rVV10 predicts that neutral antisite Se on the Ag sublattice (site 2 of 2) in monoclinic Rb₂Ag₂ZrSe₂Te₂ (space group C2, monoclinic) (36-atom supercell) has a theoretical largest eigenvalue gap in the neighborhood of the Fermi level of 1.235 eV and a theoretical highest occupied to lowest unoccupied eigenvalue gap of 0.000 eV.
PBEsol predicts that a monoclinic Pb₃SnSSe₃(010) slab (space group Cm, monoclinic) (10.6 Å slab) has a specific surface energy of 0.4 J/m².
PBEsol+D3(BJ) gives neutral H in an interstitial position in trigonal Ga₆PAs₂Sb₃ (space group P3m1, trigonal) (36-atom supercell) (remark: doubtful) a net spin magnetisation per cell of 0.363 μB and a maximum local spin moment of 0.043 μB.
HSEsol predicts that a 2D sheet of tetragonal Ni₅SiSe₂ (space group I4/mmm, tetragonal) (1 layer thick) has an electron work function of 4.9 eV.